Computed values

According to r²SCAN+rVV10, B2H6 adsorbed on Si(100)-(2×1):Cl with one Cl per dimer atom (1.18 nm² supercell) has a change in the cell's dipole moment on adsorption (positive if its positive end points outward) of 0.01 e Å, a zero-point correction to the adsorption energy of 0.02 eV and a harmonic entropy of adsorption (250 °C, 1 bar) of -110 J/(mol K).
According to r²SCAN ΔSCF, the (V_In–Hf_In) defect complex in cubic In2O3 (charge -2, on the In site with 6 O at 2.18 Å and the In site with 6 O at 2.13 to 2.23 Å, atom: Hf with 6 O at 1.97 to 2.24 Å, part of the defect) (remark: such values missed their lab check, which had only other elements; the frozen core may make Hf's shifts 10 to 20% too large) has a core-level Hf 4f binding-energy shift (relative to Hf on In's site at charge +1) of -1.34 eV, an initial-state part of the Hf 4f shift (relative to Hf on In's site at charge +1) of -1.37 eV and a final-state (screening) part of the Hf 4f shift (relative to Hf on In's site at charge +1) of 0.03 eV.
At the RPBE on rescaled rev-vdW-DF2 geometries level, Sb substituting for one Mo atom 2.3 Å beneath the stepped Mo(321) surface (remark: the same calculation in rev-vdW-DF2 missed its lab check on pure metals) shows a substitution energy (Sb taken from gaseous SbH3 minus 3/2 H2, Mo returned to solid Mo) of 0.12 eV and a segregation energy (from the like site 4.0 Å deep, negative if this site is favored) of 0.21 eV.
At the LAK on r²SCAN geometries level, an O atom (bonded to 3 In and 1 Zn at 1.91 to 2.20 Å) in In-Zn-O in the amorphous phase (In:Zn at. ratio 1:1) (quenched structure 3, no defects) (remark: such values missed their lab check; a learned potential made the glass) shows a quadrupole coupling C_Q of ¹⁷O of -1.42 MHz.
At the DFT-HSE06 level, Si on Hf's site next to interstitial O in monoclinic HfO2 [P21/c] (charge -1, spin 1/2, about C1 symmetry, nucleus: Hf with 7 O at 2.06 to 2.20 Å, 2.14 Å from the atom with the most spin) (remark: this charge is never the stable one; the isotropic part lacks core polarization) shows an isotropic ¹⁷⁷Hf hyperfine coupling a of -8.77 MHz and an axial ¹⁷⁷Hf hyperfine coupling b (A∥ = a + 2b) of 0.72 MHz.
According to LAK on r²SCAN geometries, a Ga atom (bonded to 4 O; 3.37 Å from the defect) at an O vacancy (charge 0; the missing O was bonded to 2 In and 1 Zn; nearest metals In at 1.7 Å, In at 2.0 Å, Zn at 2.6 Å, Ga at 3.4 Å and Ga at 3.7 Å) in InGaZnO4 in the amorphous phase (remark: such values missed their lab check; a learned potential made the glass) has a quadrupole coupling C_Q of ⁷¹Ga of -13.7 MHz.
At the transition-state theory on r²SCAN+rVV10 level, the reaction [S]* + SiH2(NEt2)2 → NEt2* + [S]SiH2(NEt2) (SiH2(NEt2)2 = bis(diethylamino)silane) at a full inhibitor layer of butanethiol (bound by BuSH → C4H9* + S* + ½ H2; 2.7 per nm²) on clean W(110) surface (cell footprint 1.48 nm², gas pressure set to 10 Pa) (remark: not checked against measurements; from a constrained structure, not a true saddle; the final products' energy is unknown; with estimated vibrations) shows a log10 of the net rate per site in s⁻¹, ignoring competing reactions (150 °C) of -32.0, a log10 of the net rate per site in s⁻¹, ignoring competing reactions (250 °C) of -26.6 and a log10 of the net rate per site in s⁻¹, ignoring competing reactions (350 °C) of -22.9.
According to HSE06-D3//r²SCAN+rVV10, GeBr4 adsorbed on hydroxylated α-Al2O3(0001), with 15.3 bridging OH per nm² (coverage 0.73 per nm², intact) (remark: not checked against measurements) has an adsorption energy (negative if bound) of -0.74 eV.
According to DFT-r2SCAN, a periodically ordered alloy containing 1 B_Ga per 8 Ga lattice sites in GaAs [F-43m] (charge-neutral Ga7BAs8 cell with F-43m symmetry, sheared on the (111) plane in the [11-2] direction, remaining stresses relaxed to zero) has a strain energy (at 21% shear strain) of 100.5 meV/atom, a strain energy (at 24.5% shear strain) of 130.2 meV/atom, a strain energy (at 28% shear strain) of 161.3 meV/atom, a strain energy (at 31.5% shear strain) of 193.3 meV/atom, a strain energy (at 35% shear strain) of 225.1 meV/atom and a strain energy (at 38.5% shear strain) of 256.5 meV/atom.
At the DFT-HSE06 level, a Fe_i center in β-Si3N4 (charge -2, spin 1, about Cs symmetry, nucleus: N with 3 Si at 1.70 to 1.89 Å and 1 Fe at 2.37 Å, 2.37 Å from the atom with the most spin, mean of 2 alike) shows a principal ¹⁴N hyperfine value (smallest in size) of -0.32 MHz, a principal ¹⁴N hyperfine value (middle in size) of 0.45 MHz, a principal ¹⁴N hyperfine value (largest in size) of 4.21 MHz and a core-polarization part of the isotropic ¹⁴N hyperfine coupling of -0.37 MHz.
At the r²SCAN ΔSCF on HSE06 geometries level, an O atom (bonded to 1 Al at 1.74 Å and 2 Hf at 1.99 to 2.76 Å; 3.2 Å from the defect's centre; 1.3 Å into the amorphous Al2O3 from the interface) at an O vacancy (charge -2; 0.5 Å into the amorphous Al2O3 from the interface) in a stack of amorphous HfO2 on an amorphous Al2O3 substrate (remark: atoms' shifts narrowly missed their lab check; one small model of the interface; the band offset between the layers probably has the wrong sign) shows a core-level O 1s binding-energy shift (relative to the mean line inside the amorphous HfO2 without the defect) of -0.31 eV.
At the HSE06-D3(BJ)//r²SCAN+rVV10 level, the reaction O-AlMe2* + OH → O-AlMe(OH)* + Me (ligand's substitution by a radical; following O-H* + AlMe3 → O-AlMe2* + CH4; the grafted Al is bonded to one O and one OH of the surface) on α-cristobalite SiO2(101) surface with 4.9 single silanol groups/nm² (1.63 nm² supercell) (remark: not checked against measurements) shows a transition-state energy (relative to the separated reactants) of -2.02 eV, a reverse barrier (from an intermediate) of 0.37 eV and an overall barrier (largest rise from any state to a later one, desorption included) of 0.22 eV.